DFT results

TPSS gives monoclinic ordered YGa1.5Al1.5N4 (Pm, #6) a computed band gap of 2.29 eV.
PBE+D3(BJ) gives a neutral vacant Sb site (site 3 of 6) in monoclinic ordered In0.5Al0.5As0.25Sb0.75 (Pm, #6) (32-atom cell, from the pure elements) (remark: doubtful: it includes the strain energy of another functional's geometry) a defect formation energy of 2.63 eV.
WC predicts that neutral interstitial Br in matlockite-type BaBrF (24-atom cell) (remark: doubtful) has a net spin moment of the cell of 0.333 μB and a largest spin moment on one atom of 0.122 μB.
PBE predicts that a neutral vacant N site (site 6 of 8) in monoclinic ordered Ge0.5Si2.5N4 (Pm, #6) (28-atom cell) has a mean outward shift of the defect site's first shell of neighbours of -0.086 Å and a largest shift of a host atom of 0.187 Å.
PBEsol gives hexagonal MoRu(11-20) surface (P-6m2, #187) (8.2 Å film) a work function of 4.25 eV.
PBE predicts that a Pb dopant on a Li site in ilmenite LiNbO3 (1 in 8) has a lattice constant a of 5.315 Å, a lattice constant c of 14.97 Å, a mean distance from the doped site to its 6 nearest neighbours of 2.458 Å and a change in volume per atom of 6.561 %.
HSE06@PBE gives the (11-20) surface of Ga2CS (R3m) (7.0 Å film) an electron affinity of 3.97 eV.
revPBE+D3(BJ) gives tetragonal ordered Mg0.5Zn0.5O (P4/mmm, #123) an energy of mixing from MgO and ZnO in the Fm-3m structure of -3.195 meV/atom.
WC predicts that monoclinic As4CoHfIr3Rh2 (Pm, #6) has a density of states within about 0.4 eV of the Fermi level of 0.569 states/eV per atom.
LDA predicts that the (10-10) surface of Sc2VN3 (P-3m1) (10.5 Å film) has a mean distance to the nearest neighbour of 2.031 Å, a distance between the film's outermost nuclei of 9.386 Å and a shortest distance between two atoms of 1.830 Å.
PET-OMat-S (machine-learned potential) predicts that tetragonal InKTe2(101) surface (I4/mcm, #140) (8.5 Å film) has a surface energy of 0.27 J/m².
PBE predicts that an O dopant on a N site (next to 1 Al, 2 Ga and 1 Sc) in monoclinic ordered Sc0.25Ga0.25Al0.5N (Pm, #6) (under +1.6% of biaxial strain in the (001) plane ({10-10} on the underlying hexagonal axes), 6.25% O) has a lattice constant a of 5.283 Å, a lattice constant b of 3.296 Å, a lattice constant c of 5.573 Å, a mean distance from the doped site to its 4 nearest neighbours of 2.050 Å and a change in volume per atom of 0.149 %.